DFT results

* IrPd3Y2 (R-3m, No. 166): WC calculated E_gap 0.00 eV
* Cs3O4Tc (I-42m, No. 121): DFT-HSE06 calculated E_gap 2.16 eV